Formula & Symmetry & System & Functional & Result \\
\hline
B$_2$CSe & R3m, rhombohedral & - & rev-vdW-DF2 & unit-cell parameter a 2.969 Å; unit-cell parameter c 17.66 Å; density ρ 4.162 g/cm³; average nearest-neighbor distance 1.743 Å; average spacing between neighboring layers 5.887 Å \\
Mo$_2$CoS$_4$(100) slab & C2/m, monoclinic & film thickness 11.3 Å & GGA-PBE & work function 3.85 eV \\
ordered Sn$_{0.5}$Ge$_{0.5}$Se$_{0.5}$Te$_{0.25}$S$_{0.25}$ & Pm, monoclinic & - & rVV10 & V/N 27.8 Å^3/atom \\
In$_3$GaAl$_2$P$_2$As$_4$ & Pm, monoclinic & - & GGA-PBEsol & density ρ 4.687 g/cm³; average nearest-neighbor distance 2.466 Å; unit-cell parameter a 7.115 Å; unit cell dimension b 4.106 Å; unit-cell parameter c 10.06 Å; cell angle beta (conventional cell) 90.11 degrees \\